| Compound | Space group | Case | Theory | Remark | Result |
|---|---|---|---|---|---|
| breaking of the Si-Ge bond in a cluster model of SiGe, Si(GeH3)3-GeH3, on reaction with HF in the aqueous phase | - | associative attack at 1 molar etchant, with 3 more water molecules included explicitly | ωB97M-V/SMD//B3LYP-D4 | this method missed its lab check; no saddle was found, so a constrained structure stands in for it | electronic energy of the second transition state (Si–Ge bond breaking) with respect to the isolated reactants 71.3 kJ mol⁻¹ |
| W(CO)6 on Si(100)(2×1) with a single NH2 and a single H on each dimer, the NH2 groups aligned on one side of the row | - | associative (non-dissociative) adsorption at 0.85 nm⁻² | r2SCAN+rVV10 | - | shortest non-bonded adsorbate O to surface Si distance 3.11 Å; largest Δr(W–C) upon adsorption -0.010 Å |
| outward diffusion of B at the Si-terminated tetragonal MoSi2(112) surface | - | 1.2 B atoms/nm², from its most stable site 2.15 to 4.3 Å deep to that up to 2.15 Å deep | BEEF-vdW on rescaled rev-vdW-DF2 geometries | not checked against measurements; a lower route may have been missed | overall energy barrier without zero-point correction 1.34 eV |
| gaseous TaO2⁺ | - | singlet, cation of: tantalum dioxide | ωB97X-D3(BJ) | - | zero point energy (ZPE) 0.155 eV |
| a-SiO2 with a surface OH coverage of 4.1 per nm² | - | reaction O-H* + HfCp(NMe2)3 → O-Hf(C5H5)(NMe2)2* + HNMe2 (HfCp(NMe2)3 = (cyclopentadienyl)tris(dimethylamido)hafnium), surface cell area 1.45 nm², p = 10 Pa | transition-state theory on ωB97M-V//r2SCAN+rVV10 | r2SCAN+rVV10 missed its lab check on sticking probabilities; one patch of a glass that a learned potential made; the slab has a lower form | log10 of the net rate per site in s⁻¹ at 150 °C, ignoring competing reactions 4.1; log10 of the net rate per site in s⁻¹ at 250 °C, ignoring competing reactions 4.1; log10 of the net rate per site in s⁻¹ at 350 °C, ignoring competing reactions 4.0; log10 of the net rate per site in s⁻¹ at 450 °C, ignoring competing reactions 4.0 |
| YF3 (010) | - | reaction Y(NMe2)* + 2 F* → Y vacancy + YF2(NMe2)(g) at a top Y atom (originally bonded to 8 F), 1.66 nm^2 surface supercell | ωB97M-V//r2SCAN+rVV10 | not checked against measurements | etch product desorption energy 6.64 eV |
| gaseous HfF4(NHMe2) | - | name: (dimethylamine)tetrafluorohafnium | B2GP-PLYP-D3(BJ)//ωB97X-D3(BJ) | not checked against measurements; the ion is at best metastable | first VDE of the corresponding monoanion 0.85 eV |
| a-In-Zn-O (cation ratio In:Zn = 1:3) | - | O atom (bonded to 2 In and 2 Zn; 2.66 Å from the defect) at interstitial H (charge +1; as a hydroxyl; nearest metals Zn at 2.3 Å, In at 2.5 Å, Zn at 2.7 Å, Zn at 2.7 Å and Zn at 2.8 Å) | DFT (r2SCAN) | such values missed their lab check; a learned potential made the glass; includes a lasting rearrangement of the glass | ¹⁷O C_Q 1.80 MHz; EFG asymmetry parameter η 0.29 |
| clean (110) surface of InP | - | Cl atom (in Cl3Hf; bonded to Hf; Cl-Hf 2.28 Å) of the adsorbed product of the step HfCl4 → HfCl3* + Cl*, adsorbate coverage of 0.68 per nm² | HSE06 ΔSCF on r2SCAN+rVV10 geometries | its lab check passed, but had no case like this; the product may have lower forms | Cl 2p3/2 XPS peak position on a binding-energy scale zeroed at the adsorbate-free surface's vacuum level and calibrated with one measured line 204.72 eV |
| CH2NH/Rh(111) | - | - | RPBE//rev-vdW-DF2 | the same calculation in rev-vdW-DF2 missed its lab check | Ead (negative = bound) -0.81 eV; formation energy E_f with respect to gaseous CH4, NH3 and H2 1.65 eV |
| 4H-SiC | P6_3mc | O-vacancy pair (O_C–Vac_Si), 4H polytype, charge -1, spin 1/2, on the hexagonal site of C and the quasi-cubic site of Si, about C1 symmetry, nucleus: O with 3 Si at 1.83 Å, part of the defect, 3.52 Å from the atom with the most spin | PBEsol on HSE06 geometries | - | ¹⁷O isotropic hyperfine coupling constant -1.01 MHz; b(¹⁷O) in A∥ = a + 2b -0.47 MHz; e²qQ/h for ¹⁷O 6.68 MHz; Voronoi spin population of the atom 0.004 electrons |
| the gas-phase dissociative ionization e⁻ + RuF2(CO)4 → RuF2(CO)3 + CO⁺ + 2 e⁻ | - | - | r2SCAN-D4//ωB97X-D3(BJ) | not checked against measurements | 0 K thermochemical limit for the reaction 14.83 eV |